Simulation summary

Compound; Symmetry; Case; Functional; Remark; Result
Zn2SnSe4; I-4; N on Se's site, in the growth that favours it most; r2SCAN+rVV10 with HSE06 band edges; further charges may be stable; "defect formation energy ΔH_D,q (q = 0, E_F = E_V) 3.43 eV; defect formation energy ΔH_D,q (q = -1, E_F = E_V) 4.12 eV"
4H-SiC; -; Ga at the Si position paired with a Si vacancy (Ga_Si–V_Si); r²SCAN; "Ga_Si–v_Si(0) can rearrange into a lower defect; Ga_Si–v_Si(-1) can rearrange into a lower defect; Ga_Si–v_Si can rearrange into a lower defect"; acceptor ionization energy (0/-1) 0.43 eV
palmierite-type Ba3Nb2O8(10-11) surface; -; outermost layer half a plane of Ba, subsurface Ba and O, from the bulk band edges; HSE; -; E_vac − E_CBM -0.35 eV
BaZnTe2O7(010) surface; Ama2; outermost layer Ba, subsurface 2 O, from the bulk band edges; HSE; -; valence band maximum below the vacuum level 5.89 eV
RbZnBe3F9; P-6c2; Al at the Zn position (Al_Zn), in the growth that favours it most; r2SCAN with HSE06 band edges; further charges may be stable; defect formation energy ΔH_D,q (q = +1, E_F = E_V) -5.17 eV
Ca4As3; Pbam; S at the As position (S_As), site 8i at 0.16 0.18 0.23; r2SCAN+rVV10 with HSE06 band edges; further charges may be stable; "unpaired-electron count n_unp at a net charge of +1 0.00; unpaired-electron count n_unp at a net charge of 0 1"
Li2O(110) surface; Fm-3m; outermost layer half a plane of Li2O, subsurface Li2O, from the bulk band edges; HSE; -; E_vac − E_CBM -0.96 eV
CuAgZn2; P4/mmm; (100) surface, ending in 2 Zn over CuAg; r²SCAN; -; E_vac − E_F 3.87 eV
K2CdCr2O8·2H2O(01-1) surface; P-1; outermost layer KH, subsurface O; r²SCAN; -; computed band gap energy at the crystal face 3.01 eV
2H-WS2; P63/mmc; S antisite on the W site (S_W); r2SCAN+rVV10 with HSE06 band edges; -; "E_ZPL (hole capture, initial charge -1) 0.88 eV; Franck-Condon shift d_FC for capture of a hole by a center of charge -1 0.03 eV; PL peak position for radiative hole capture by the -1 charge state 0.85 eV; spectral width of the emission at T = 300 K (h⁺ capture, initial q = -1) 0.09 eV"
thiospinel CoRh2S4; Fd-3m; (110) surface, ending in S over Rh, from the bulk band edges; HSE; -; E_vac − E_CBM 4.61 eV
BaDy2PdO5; P4/mbm; Dy vacancy (V_Dy); r2SCAN with HSE06 band edges; further charges may be stable; emission FWHM at 300 K for electron capture in charge state -2 0.56 eV
AlSiSe; R-3m; -; r2SCAN+rVV10; -; "E_exf 15.0 meV/Å²; exfoliation energy 31 meV atom⁻¹; ionization potential (IP) of the isolated layer 5.21 eV; 1L electron affinity 3.45 eV"
farringtonite Mg3(PO4)2(001) surface; P21/c; outermost layer half a plane of Mg, subsurface O; r²SCAN; -; vertical relaxation of surface magnesium (negative towards the centre of the slab) -0.72 Å
MnSiO3(001) surface; Pbcn; outermost layer O, subsurface SiO, from the bulk band edges; HSE; -; valence band maximum below the vacuum level 6.99 eV
Mg3Hf2ZrN6(10-1) surface; C2/m; outermost layer Mg3Hf2ZrN6, subsurface Mg3Hf2ZrN6; r²SCAN; -; surface energy per unit area 1.32 J m⁻²
bixbyite In2O3; Ia-3; In vacancy paired with an interstitial H atom (V_In–H_i); HSE; the host may rearrange around v_In–H_i(+1); "transition level ε(+1/-2) measured from the VBM 1.67 eV; transition level ε(+1/-2) measured down from the CBM 0.93 eV"
Ca4PtO6; R-3c; (11-20) surface, ending in Ca2O2 over Ca; r²SCAN; -; "vertical relaxation of surface oxygen (negative towards the centre of the slab) -0.03 Å; vertical relaxation of surface calcium (negative towards the centre of the slab) -0.25 Å"
Mg6SeS5; C2/m; Cr at the Mg position (Cr_Mg), site 4i at 0.26 0 0.75, in the growth that favours it most; r2SCAN with HSE06 band edges; -; defect formation enthalpy with the Fermi energy at midgap 0.27 eV
ordered AlSb0.75As0.25; P-43m; O at the Sb position (O_Sb), in the growth that favours it most; r2SCAN+rVV10 with HSE06 band edges; further charges may be stable; "defect formation energy ΔH_D,q (q = +1, E_F = E_V) 2.62 eV; defect formation energy ΔH_D,q (q = 0, E_F = E_V) 3.33 eV; defect formation energy ΔH_D,q (q = -1, E_F = E_V) 3.90 eV; defect formation energy ΔH_D,q (q = -2, E_F = E_V) 6.08 eV"
MgS(11-20) surface; R3m; outermost layer MgS, subsurface MgS; r²SCAN; -; surface energy per unit area 0.65 J m⁻²
AgPdRhO4(001) surface; Imma; outermost layer 2 O, subsurface 2 Rh; r²SCAN; -; E_vac − E_F 5.11 eV
Na4Ga3Ge3O12Br(110) surface; P-43n; outermost layer half a plane of Na2O2Br, subsurface GaGe, from the bulk band edges; HSE; -; E_vac − E_CBM 3.06 eV
inverse spinel Zn2SnO4; Imma; Li on Zn's site, site 4c at 0.25 0.25 0.25; DD-RSH-CAM; further charges may be stable; "transition level ε(+1/-1) measured from the VBM 1.17 eV; transition level ε(+1/-1) measured down from the CBM 3.14 eV"